At the DFT (r2SCAN) level, NbNi2 (space group Immm) shows a calculated E_gap of 0.00 eV.

According to DFT (PBE), UCo3B2 (space group P6/mmm) has a calculated E_gap of 0.00 eV.

At the DFT (r2SCAN) level, TiCoH6 (space group F-43m) shows a calculated E_gap of 0.00 eV.

At the hybrid DFT (HSE06) level, LaSb3F12 (space group R3m) shows a calculated E_gap of 5.89 eV.